DFT results

Formula	Symmetry	System	experiment	Theory	Remark	EA [eV]
(103) Sr3V2H2O5 surface	Immm, No. 71	outermost layer H, subsurface O, Sr and VO, from the bulk band edges	-	HSE06	-	1.67
SrCuTeF	P4/nmm	(101) surface, ending in Te over CuF, from the bulk band edges	-	HSE06	-	2.30
Ba2Mg12Sn7	P-3	(10-10) surface, ending in Mg over MgSn, from the bulk band edges	-	HSE06	-	3.74
(11-20) HfV2MoO6 surface	R3, No. 146	outermost layer O, subsurface 2 O, from the bulk band edges	-	r2SCAN+U	-	3.72
(01-1) TiNbSbO6 surface	P-1, No. 2	outermost layer O (out of NbO), subsurface O, O, Nb (out of NbO) and Sb, from the bulk band edges	-	HSE06	-	4.63
Ba3SiO5	I4/mcm	(112) surface, ending in half a plane of Ba over O, from the bulk band edges	-	HSE06	-	-1.92
(001) LiCa2InGe2 surface	Pnma, No. 62	outermost layer LiCaGe, subsurface In, from the bulk band edges	-	r2SCAN	-	2.72
usovite (Ba2CaMgAl2F14)	-	(100) slab, outermost layer F, subsurface Ba, from the bulk band edges	-	HSE06	-	-0.77
(11-1) RbSO2F surface	P21/m, No. 11	outermost layer O, subsurface SF, from the bulk band edges	-	r2SCAN	-	1.89
MgAl2SiN4	I-42m	(101) surface, ending in half a plane of Mg over N, from the bulk band edges	-	r2SCAN	-	1.88
(100) Ga2SnO4 surface	Ama2, No. 40	outermost layer SnO, subsurface O, from the bulk band edges	-	HSE06	-	2.67
(110) monoclinic PdSe2 surface	-	outermost layer a half layer of Pd, subsurface Se, from the bulk band edges	PdSe2 (Pbca): electron affinity 4.35 eV (nanostructure, 10.5 nm thick nanosheet)	HSE06	-	4.88
(101) B2AsP surface	I-42d, No. 122	outermost layer a half layer of B, subsurface As, from the bulk band edges	-	HSE06	-	3.56
(111) spinel MnSc2Se4 surface	-	outermost layer a half layer of Sc, subsurface Mn, from the bulk band edges	-	r2SCAN	-	3.89
(021) KEr(SO4)2 surface	P21/c, No. 14	outermost layer K (out of KS), subsurface O, O, K, O, S (out of KS) and S, from the bulk band edges	-	r2SCAN	4f levels left out	0.49
BaAg2GeSeS3	P1	(11-1) surface, ending in Ag over 2 S, from the bulk band edges	-	r2SCAN+rVV10	-	3.88